{"formula": "CuZn", "sg": "R-3m, rhombohedral", "case": "(11-20) face, slab thickness = 6.5 Å", "xc": "MACE-MPA-0 (machine-learned potential)", "surface energy σ [J/m^2]": 1.1}
{"formula": "L10 NiFe", "case": "(110) face, slab thickness = 7.0 Å", "xc": "r²SCAN", "remark": "doubtful: it includes the strain energy of another functional's geometry", "surface energy σ [J/m^2]": 2.5}
{"formula": "wurtzite cadmium(II) selenide", "case": "(11-20) face, slab thickness = 6.4 Å", "xc": "r²SCAN", "surface energy σ [J/m^2]": 0.4}
{"formula": "TiNbC2", "sg": "R-3m, rhombohedral", "case": "(10-10) face, slab thickness = 5.4 Å", "xc": "PBE", "surface energy σ [J/m^2]": 3.6}
{"formula": "CoPd", "sg": "R-3m, rhombohedral", "case": "(10-10) face, slab thickness = 6.2 Å", "xc": "MACE-MPA-0 (machine-learned potential)", "surface energy σ [J/m^2]": 1.6}
{"formula": "Cu (copper)", "sg": "Fm-3m, cubic", "case": "(111) face, slab thickness = 4.1 Å", "xc": "EAM (force field)", "surface energy σ [J/m^2]": 1.2, "measured": "Cu (Fm-3m): mean surface energy = 1.73 J/m² (at high temperature, zero creep)"}
{"formula": "Pb7S6Se", "sg": "C2/m", "case": "(100) surface, 8.6 Å film", "xc": "PBEsol", "remark": "doubtful: it includes the strain energy of another functional's geometry", "surface energy σ [J/m^2]": 0.5}
{"formula": "AlN", "sg": "F-43m", "case": "(110) surface, 18.6 Å film", "xc": "MEAM (force field)", "surface energy σ [J/m^2]": 1.8}
{"formula": "Zn2As3I", "sg": "C2/c, monoclinic", "case": "(001) face, slab thickness = 11.6 Å", "xc": "PET-MAD-S 1.6 (machine-learned potential)", "surface energy σ [J/m^2]": 0.8}
{"formula": "InGa2P3", "sg": "Imm2", "case": "(010) surface, 17.7 Å film", "xc": "PBE", "remark": "doubtful: it includes the strain energy of another functional's geometry", "surface energy σ [J/m^2]": 0.7}
{"formula": "AlBN2", "sg": "R3m, rhombohedral", "case": "(11-20) face, slab thickness = 4.3 Å", "xc": "PBEsol", "remark": "doubtful: it includes the strain energy of another functional's geometry", "surface energy σ [J/m^2]": 1.8}
{"formula": "TaNb3N4", "sg": "Imm2, orthorhombic", "case": "(100) face, slab thickness = 4.4 Å", "xc": "r²SCAN", "remark": "doubtful: it includes the strain energy of another functional's geometry", "surface energy σ [J/m^2]": 2.8}
{"formula": "Si3C2Sn", "sg": "P3m1", "case": "(11-20) surface, 7.0 Å film", "xc": "r²SCAN", "surface energy σ [J/m^2]": 0.8}
{"formula": "C49 titanium disilicide", "sg": "Cmcm, orthorhombic", "case": "(001) face, slab thickness = 10.7 Å", "xc": "PBEsol", "surface energy σ [J/m^2]": 1.8}
{"formula": "NbW3", "sg": "Cmmm", "case": "(010) surface, 4.5 Å film", "xc": "PBEsol", "surface energy σ [J/m^2]": 3.2}
{"formula": "Sb4Te3Se3", "sg": "Cm, monoclinic", "case": "(010) face, slab thickness = 8.3 Å", "xc": "PBE", "remark": "doubtful: it includes the strain energy of another functional's geometry", "surface energy σ [J/m^2]": 0.2}
{"formula": "hcp Al", "sg": "P63/mmc", "case": "(11-20) surface, 9.9 Å film", "xc": "SCAN", "remark": "doubtful: it includes the strain energy of another functional's geometry", "surface energy σ [J/m^2]": 1.1, "measured": "Al (Fm-3m): mean surface energy = 1.08 J/m² (polycrystal)"}
{"formula": "AgInSe2", "sg": "P4/nmm", "case": "(100) surface, 5.9 Å film", "xc": "WC", "remark": "doubtful: it includes the strain energy of another functional's geometry", "surface energy σ [J/m^2]": 0.6}
{"formula": "Ga3As2P", "sg": "I-4m2, tetragonal", "case": "(100) face, slab thickness = 10.0 Å", "xc": "PET-OMAD-S (machine-learned potential)", "surface energy σ [J/m^2]": 0.7}
{"formula": "Pt3Au2Cu", "sg": "C2/m, monoclinic", "case": "(100) face, slab thickness = 17.3 Å", "xc": "BLYP", "remark": "doubtful: it includes the strain energy of another functional's geometry", "surface energy σ [J/m^2]": 1.0}
{"formula": "Li2MgCd", "sg": "Fm-3m, cubic", "case": "(110) face, slab thickness = 11.8 Å", "xc": "PBE", "surface energy σ [J/m^2]": 0.6}
{"formula": "tetragonal yttrium oxide fluoride", "sg": "P4/nmm, tetragonal", "case": "(100) face, slab thickness = 7.6 Å", "xc": "r²SCAN", "surface energy σ [J/m^2]": 1.1}
{"formula": "ThCr2Si2-type SrCo2P2", "case": "(101) face, slab thickness = 10.6 Å", "xc": "PBEsol", "surface energy σ [J/m^2]": 1.3}
{"formula": "CaF2 (calcium difluoride)", "sg": "Pnma, orthorhombic", "case": "(010) face, slab thickness = 8.9 Å", "xc": "PBEsol+D3(BJ)", "remark": "doubtful: it includes the strain energy of another functional's geometry", "surface energy σ [J/m^2]": 0.9, "measured": "CaF2 (phase not stated): surface energy = 0.45 J/m² (78 K)"}
{"formula": "Mn3Ir", "sg": "P6_3/mmc, hexagonal", "case": "(0001) face, slab thickness = 4.0 Å", "xc": "PBE", "remark": "doubtful: it includes the strain energy of another functional's geometry", "surface energy σ [J/m^2]": 2.5}
{"formula": "BaPtZnGa", "sg": "R3m, rhombohedral", "case": "(11-20) face, slab thickness = 8.8 Å", "xc": "LDA", "remark": "doubtful: it includes the strain energy of another functional's geometry", "surface energy σ [J/m^2]": 1.1}
{"formula": "hexagonal Ni3Sn", "case": "(0001) face, slab thickness = 8.4 Å", "xc": "PBE", "remark": "doubtful: it includes the strain energy of another functional's geometry", "surface energy σ [J/m^2]": 1.3}
{"formula": "CdIn2Se4 (cadmium indium selenide)", "sg": "I-42m, tetragonal", "case": "(101) face, slab thickness = 10.6 Å", "xc": "PET-MAD-S 1.6 (machine-learned potential)", "surface energy σ [J/m^2]": 0.5}
{"formula": "InGaPSb", "sg": "R3m, rhombohedral", "case": "(11-20) face, slab thickness = 4.3 Å", "xc": "PBE", "surface energy σ [J/m^2]": 0.2}
{"formula": "SrCu2Sb2", "sg": "P4/nmm, tetragonal", "case": "(100) face, slab thickness = 4.5 Å", "xc": "PET-OMAD-S (machine-learned potential)", "surface energy σ [J/m^2]": 0.6}
{"formula": "Ga2AlB2P5", "sg": "R3m, rhombohedral", "case": "(11-20) face, slab thickness = 5.4 Å", "xc": "PBE", "remark": "doubtful: the cells may differ in a second way, such as a distortion that only some of them made, so their differences needn't come from the stated change", "surface energy σ [J/m^2]": 0.7}
{"formula": "WGeSi", "sg": "I4mm", "case": "(100) surface, 4.9 Å film", "xc": "LDA", "remark": "doubtful: it includes the strain energy of another functional's geometry", "surface energy σ [J/m^2]": 2.4}